Simulation summary

At the r2SCAN+rVV10 level, cubic Rh-Pd-Zn-In compound RhPdZnIn in F-43m, no. 216 shows a formation energy from the elements of -0.53 eV atom⁻¹.
At the hybrid DFT (HSE06) level, Nd2MgZnSb2O2 in P-4m2 shows a formation energy from the elements of -1.86 eV atom⁻¹.
At the hybrid DFT (HSE06) level, tetragonal Bi2MgO4 (bismuth magnesium oxide) in P4/ncc, no. 130 (spin polarisation off) shows a formation energy from the elements of -1.46 eV atom⁻¹.
According to DFT (r2SCAN), orthorhombic ZnH4As2O8 in Fdd2, no. 43 has a formation energy from the elements of -1.23 eV atom⁻¹.